U2OsAl3 (P63/mmc): theory against experiment

Density
- calculated, DFT-PBEsol: 11.78 g/cm³
- calculated, DFT-r2SCAN: 10.97 g/cm³
- expt.: 11.65 g/cm³ (MgZn2 type (C14), X-ray density)

Lattice constant c
- calculated, DFT-PBEsol: 8.868 Å
- expt.: 8.482 Å (MgZn2 type)

Lattice constant a
- calculated, DFT-PBEsol: 5.238 Å
- expt.: 5.38 Å (MgZn2 type)